C diffusion along the coherent interface of Cu(111) with two sheets of h-BN (matched at 1:1 surface cells, rotated by 0°, BN strained by 0.7% and 0.7%) was studied in RPBE+D4 (remark: the same calculation in r2SCAN missed its lab check; an idealized interface), where its E(substitutional C) − E(most stable C state there) equals 0.65 eV and its ΔE(C_i) relative to the most stable C state there equals 0.00 eV.